HSE06 run on Ti4VCrN6 (space group C2/m) finished: density of states within about 0.4 eV of the Fermi energy = 0.276 states/eV per atom, spin polarization around the Fermi energy = -6.45 %, maximum site-projected spin moment = 2.524 μB
PBEsol run on kotulskite (PdTe), germanium replacing palladium (GePd), site fraction 1/16 (remark: doubtful) finished: substitutional energy = 1.04 eV
r2SCAN run on ordered Ta0.25Nb0.75As0.125P0.875 (space group Pm), neutral niobium monovacancy (VNb) (site 6 of 6), relative to the pure elements, supercell of 32 atoms finished: defect formation energy = 4.51 eV
LDA run on TiPt2S2Se4 (space group P-3m1), neutral titanium antisite on the platinum site (TiPt), relative to the pure elements, supercell of 36 atoms (remark: doubtful: it includes the strain energy of another functional's geometry) finished: defect formation energy = -1.45 eV
r2SCAN+rVV10 run on NaLa2C3O9F (space group P-6m2), P substituting for O (3-fold site), 1 in 27 finished: net spin magnetic moment per cell = 1 μB, maximum site-projected spin moment = 0.236 μB
r2SCAN run on ordered TiAuAl0.75In0.25 (space group Imm2) (remark: doubtful: the average over energy may be far from the value at the Fermi level itself, and can even change the other way) finished: density of states within about 0.4 eV of the Fermi energy = 0.777 states/eV per atom
LDA run on Co4Cu, slab cut parallel to the (110) plane, approximately 12 Å thick, {210} in cubic notation, with platinum replacing the outermost cobalt finished: density of states within about 0.2 eV of the Fermi energy = 1.115 states/eV per atom, spin polarization around the Fermi energy = -71.16 %, maximum site-projected spin moment = 1.779 μB
PBEsol run on Ca2PtGe3 (space group P6/mmm), sodium replacing calcium (NaCa) (next to 8 Ge and 4 Pt), site fraction 1/8 (remark: doubtful) finished: substitutional energy = 1.70 eV
HSE06 run on Hf2MnPd9 (space group P4/mmm), neutral Pd vacancy (site 2 of 4), 24-atom cell, from the pure elements (remark: doubtful: it includes the strain energy of another functional's geometry) finished: defect formation energy = 2.25 eV
PBEsol+SOC run on VPd3 (space group Pm-3m), La substituting for V, 1 in 8 finished: density of states within about 0.4 eV of the Fermi energy = 0.950 states/eV per atom, maximum site-projected spin moment = 1.462 μB, largest orbital moment magnitude on any atom = 0.020 μB
r2SCAN run on MgLa2Pt3Zn4 (space group P-4m2), neutral La-on-Zn antisite (site 2 of 3), 30-atom cell finished: average nearest-neighbor outward relaxation at the defect site = 0.136 Å, maximum atomic displacement in the host lattice = 0.189 Å
HSE06 run on Zn2SSe (space group Pm), neutral S vacancy (site 4 of 4), 32-atom cell finished: theoretical largest eigenvalue gap in the neighborhood of the Fermi level = 2.246 eV, theoretical occupied-unoccupied gap = 2.246 eV